Computed values

Q: What does r2SCAN+D4 give for La6C2As5H6 in R-3m?
A: The magnetic moment per atom is 0.00 μB per atom.

Q: What does HSE06+D3 give for TlBi5B10O24 in Pc?
A: The magnetic moment per atom is 0.00 μB per atom.

Task: estimate the r2SCAN result for Fe7AlB6 in Amm2, No. 38.
Answer: E_form -0.18 eV atom⁻¹

Q: What does r2SCAN give for the (331) surface of NiPtBe2 in Fm-3m (no spin)?
A: The surface energy γ is 2.27 J/m^2.

Q: What does HSE06 give for AlGeTe in P6_3mc, No. 186?
A: The theoretical energy band gap is 1.10 eV.

Task: estimate the G₀W₀@r2SCAN, before the exciton result for C2H6ON2 in P21/c.
Answer: theoretical QP gap Eg (G₀W₀, no e–h interaction) 8.27 eV

In the lab, VMoO5 (P4/n) shows an optical gap of 0.9 eV (direct allowed plot, lower of two edges, photoacoustic spectroscopy).
Task: estimate the HSE06 result for VMoO5 in Pnma.
Answer: theoretical smallest direct gap 1.63 eV

When Si (cubic, Fd-3m) is measured, the band gap is 1.12 eV (298 K).
Task: estimate the HSE06 result for Si in P2/m, No. 10.
Answer: theoretical energy band gap 1.04 eV

Task: estimate the r2SCAN result for ilmenite NaSbO3 (no spin).
Answer: bulk modulus K 85 GPa

Task: estimate the TASK result for GaAl3O6 in R3, No. 146.
Answer: theoretical TASK lowest direct band gap minus fundamental band gap 0.06 eV

Task: estimate the r2SCAN result for the (010) surface of Ba2YCu4O8 in Cmmm (remark: on the CuO2 side of (010), next to Cu and O).
Answer: dissociative adsorption barrier of gas-phase H2 (r2SCAN) 0.51 eV, energy of the H2 dissociation transition state with the r2SCAN functional 0.51 eV and r2SCAN dissociative adsorption energy of H2 (adjacent fragments) 0.03 eV

Q: What does r2SCAN give for Pt2NiAl in P4/mmm, No. 123?
A: The largest atom-resolved magnetic moment is 0.69 Bohr magnetons, the net magnetization is 0.18 T, the absolute spin polarisation at the Fermi level is 52 % and the energetic preference for ferromagnetism over the lowest-lying alternative ordering is 13 meV per magnetic atom.